1. amorphous SiO$_{2}$ with 4.1×10¹⁴ OH/cm², Hf(NO3)4 adsorbed on a full inhibitor layer of acetic acid (bound by AcOH + OH* → C2H3O2* + H2O; 3.4 per nm²), less one molecule per cell,, cell footprint 1.45 nm²: r2SCAN+rVV10 (remark: one patch of a glass that a learned potential made; the slab has a lower form) minimum interatomic distance between O of the adsorbed molecule and H of the substrate surface 2.22 Å, d$_{min}$(Hf_molecule–O_inhibitor) 2.19 Å, h(Hf) of the precursor above the uppermost heavy atom of the unperturbed layer 0.6 Å, Bader net charge of the adsorbate -0.12 e
2. zinc-blende InP, chromium replacing indium (Cr$_\text{In}$): DD-RSH-CAM (remark: may be too deep; unreliable, as a larger cell changes the relaxation energy greatly; this method missed its lab check on levels) mean phonon energy of the q → q − 1 electron-capture transition with q = 0 32 meV
3. amorphous In-Ga-Zn oxide (In:Ga:Zn = 1:3:6), Ga atom (bonded to 4 O; 3.67 Å from the defect) at an O vacancy (charge +2; the missing O was bonded to 1 Ga and 3 Zn; nearest metals Zn at 2.1 Å, Zn at 2.4 Å, Ga at 2.5 Å, Ga at 2.9 Å and Zn at 3.2 Å): r²SCAN (remark: not checked against measurements; a learned potential made the glass; the structure isn't a minimum in HSE06; includes a lasting rearrangement of the glass; without the cell's charged background, about 0.2 eV higher per unit of positive charge; with the core hole its sign may differ) initial-state Ga 1s core-level binding energy shift relative to the Ga average in the defect-free film -0.43 eV, change in the atom's initial-state Ga 1s binding energy on introducing the defect -0.21 eV
4. gas-phase dissociative electron attachment e⁻ + BMe2(NH3) → BMe(NH3) + CH3⁻: r2SCAN-D4//ωB97X-D3(BJ) (remark: not checked against measurements) thermodynamic threshold energy at 0 K 3.91 eV
5. gaseous SiMe(OEt), name: ethoxo(methyl)silicon: CCSD(T)//ωB97X-D3(BJ) (remark: not checked against measurements) ionisation energy (vertical) 8.36 eV, AIE 7.89 eV
6. the gas-phase dissociative electron attachment e⁻ + ZrCl4(PMe3) → ZrCl3(PMe3)⁻ + Cl: r2SCAN-D4//ωB97X-D3(BJ) (remark: not checked against measurements) thermodynamic threshold energy at 0 K 3.63 eV
7. gas-phase DEA pathway of Zn(GeH$_{3}$)Cl with ZnCl⁻ as the ionic fragment and GeH$_{3}$ as the neutral fragment: PBE0-D3(BJ)//ωB97X-D3(BJ) (remark: not checked against measurements) thermodynamic threshold energy at 0 K 0.86 eV
8. monoclinic HfO2 (P21/c), F migration by the vacancy mechanism, path: the lowest for long-range travel within one plane, on O's site, paired with a vacancy of O, charge +1: HSE (remark: a rival form or path lies close; not checked against measurements) migration volume ΔV$_{m}$ = ∂E$_{m}$/∂P -0.7 Å³, dE_m/dε for in-plane biaxial strain, (001) plane (ε > 0 in tension) 8 meV/%, strain derivative of the migration barrier for uniaxial stress along [100] (tensile strain positive) -15 meV/%
9. amorphous SiO$_{2}$ on an amorphous InGaZnO$_{4}$ substrate, O atom (bonded to 1 Si at 1.59 Å and 1 In at 2.00 Å with an angle of 144°; 2.6 Å from the defect's centre; 1.1 Å into the amorphous SiO2 from the interface) at an O vacancy (charge +2; 1.3 Å into the amorphous InGaZnO4 from the interface) in a stack: PBEsol ΔSCF on HSE06 geometries (remark: atoms' shifts narrowly missed their lab check; one small model of the interface; includes a wider rearrangement of the stack; atoms move off their sites; not converged with the cell's size) O 1s BE shift vs. the same atom without the defect 0.81 eV, initial-state O 1s binding energy shift relative to the same atom in the defect-free structure 0.91 eV
10. RuH(PF$_{3}$)_ads → Ru(PF$_{3}$)_ads + H_ads step on the Ru/Si-terminated surface of CsCl-type RuSi(110): harmonic transition-state theory on optB88-vdW//rev-vdW-DF2 (remark: the same calculation in rev-vdW-DF2 missed its lab check on barriers) log10(k$_{f}$/s⁻¹) at 200 °C 7.5, log10(k$_{f}$/s⁻¹) at 300 °C 8.5, log10(k$_{f}$/s⁻¹) at 400 °C 9.3, lg(k$_{rev}$/s⁻¹) at 300 °C, site-normalised, unit coverages 12.2
11. gas-phase dissociative ionization e⁻ + BMe(AsH3) → B(AsH3)⁺ + CH3 + 2 e⁻: CCSD(T)//ωB97X-D3(BJ) (remark: not checked against measurements; a ground state's spin is unsure) thermodynamic threshold energy at 0 K 10.37 eV
12. rutile O$_{2}$Sn (P4$_{2}$/mnm), magnesium replacing tin (Mg$_\text{Sn}$), ground-state configuration in each charge state: HSEsol (remark: not checked against measurements) (0/1-) thermodynamic transition level above the valence band edge 0.86 eV, dε(0/-1)/dP, referenced to the VBM -2 meV/GPa, ∂(E$_{CBM}$ − ε(0/-1))/∂P 56 meV/GPa
13. single Fe atom on free-standing ML 1H-MoTe$_{2}$ with one empty Te column, adatom at its adsorption site, supercell with 61 sheet atoms: HSE06+rVV10 on r2SCAN+rVV10 geometries energy of the highest occupied state referenced to the atom-side vacuum level -5.05 eV, E$_{LUMO}$ vs. vacuum level on the side with the atom -3.93 eV
14. the aqueous cleavage of the Sn-O bond of Sn(OH)3-OIn(OH)2(H2O) (a cluster model of an oxide of In, Ga, Zn or Sn, such as IGZO or ITO) by HF2⁻, 3 further explicit waters, etchant at 1 mol/L, a path on which the metal first binds the new group: r2SCAN-D4/SMD//B3LYP-D4 (remark: this method missed its lab check; the change with temperature is unreliable; the metal has fewer neighbors than in many solids, so may react far more easily than its film; the metal may hold too few waters; ωB97M-V's barriers on metals are below measured ones; forms with a further bridge, which can be much lower, were left out) base-10 logarithm of the per-bond Eyring rate in s⁻¹ at 80 °C and an etchant concentration of 1 mol L⁻¹ 4.6
15. Ruddlesden-Popper-type Ca$_{2}$TiO$_{4}$, stress-free, space group Pbca: r2SCAN+rVV10 (remark: not checked against measurements) normalized projection of the VBM onto O atoms 0.95, Ti contribution to the conduction band minimum 0.95
16. the reaction BC* → B* + C* on Si-terminated C54-TiSi2(111): harmonic transition-state theory on RPBE//rev-vdW-DF2 (remark: the surface itself rearranges; the saddle has no imaginary mode on a rigid slab) lg(k$_{rev}$/s⁻¹) at 300 °C, site-normalised, unit coverages 2.7